Calculated properties

* InGaZnO4 in a low-density amorphous state at 4.75 g/cm³, O atom (bonded to 2 In and 1 Ga; 2.82 Å from the defect) at an O vacancy (charge 0; the missing O was bonded to 2 In and 1 Ga; nearest metals Ga at 1.4 Å, In at 1.7 Å, In at 2.3 Å, Ga at 3.3 Å and Zn at 3.8 Å): HSE06 on r²SCAN geometries (remark: such values missed their lab check; a learned potential made the glass) quadrupole coupling C_Q of ¹⁷O 5.48 MHz